Calculations on triclinic Al<sub>5</sub>Ni<sub>3</sub>PtTi (P1, #1) with vdW-DF-cx yield a density of states N(E) averaged over approximately E<sub>F</sub> ± 0.4 eV of 0.485 states/eV per atom.
Calculations on orthorhombic C<sub>2</sub>GeSi<sub>3</sub> (110) (Pmn2<sub>1</sub>, #31) (film thickness 8.9 Å) with v2-sregTM yield a density of states N(E) averaged over approximately E<sub>F</sub> ± 0.2 eV of 0.183 states/eV per atom.
Calculations on monoclinic HgS<sub>3</sub>Te<sub>2</sub>Zn<sub>4</sub> (010) (Cm, #8) (film thickness 6.1 Å) with DFT-PBEsol yield an EA of 3.83 eV.
Calculations on a zinc atom occupying a magnesium lattice site (site 4 of 5) in tetragonal GaIn<sub>3</sub>Mg<sub>12</sub> (P4/mmm, #123) (substituted fraction x = 1/48) with MS-B86bl (remark: doubtful: it includes the strain energy of another functional's geometry) yield an energy of substitution of 0.17 eV.